Computed values

## zinc metagermanate ilmenite, Nb on the Ge site (NbGe), 1 in every 8 substituted
hybrid DFT (HSE06) results
calculated largest energy gap near the Fermi level: 3.537 eV
calculated E_gap (HOMO-LUMO): 0.828 eV
total spin moment m_s of the cell: 1 Bohr magnetons
maximum atom-resolved spin moment: 0.541 Bohr magnetons

## BaPdGe2 (R-3m)
r2SCAN+SOC results
remark: doubtful: it includes the strain energy of another functional's geometry
E_f: -0.66 eV per atom

## La6In2CO (Fm-3m), Zn substituting for In, 1 in 8
DFT (PBEsol) results
near-Fermi-level density of states (DOS, window half-width ≈ 0.4 eV): 0.644 states/eV per atom

## Zn2GaMg (P-1)
r2SCAN+D3(BJ) results
near-Fermi-level density of states (DOS, window half-width ≈ 0.4 eV): 0.298 states/eV per atom

## ordered WS1.5Te0.5 (C2/m), two-dimensional crystal, 1 monolayer
rev-vdW-DF2 results
remark: doubtful
CBM depth below vacuum: 4.43 eV

## Mn4Co3 (R-3), Mg on the Mn site (MgMn) (next to 6 Co and 2 Mn), 1 in every 16 substituted
MACE-MPA-0 (machine-learned potential) results
substitution energy: 0.75 eV

## MgLaCuZn (110) (F-43m), thickness t = 9.7 Å
DFT (r2SCAN) results
surface energy σ: 0.97 J/m2

## CuGaSn (R-3m), (10-11) surface, 11.0 Å film
DFT (PBEsol) results
calculated bandgap energy: 0.00 eV

## Nb2VC2 (P4/mbm)
PET-MAD-S 1.6 (machine-learned potential) results
Hill-averaged shear modulus G_H: 130.3 GPa
Young's modulus (Voigt–Reuss–Hill average): 331.0 GPa
elastic constant C11: 429.1 GPa
elastic constant C12: 167.3 GPa
elastic constant C13: 126.8 GPa
elastic constant C33: 455.8 GPa

## Cd3HgZn2S6 (P3m1), Te on the S site (TeS) (site 5 of 6), 1 in every 18 substituted
hybrid DFT (HSE06) results
calculated largest energy gap near the Fermi level: 1.792 eV
calculated E_gap (HOMO-LUMO): 1.792 eV

## rubidium silver bismuth chloride (100) (I4/m), thickness t = 14.6 Å
r2SCAN+D3(BJ)-ATM results
ionization energy: 6.06 eV

## WMoS3Te (R3m), neutral Te-on-Mo antisite, 54-atom cell, from the pure elements
PET-OMat-S (machine-learned potential) results
remark: doubtful: it includes the strain energy of another functional's geometry
energy of formation: 4.80 eV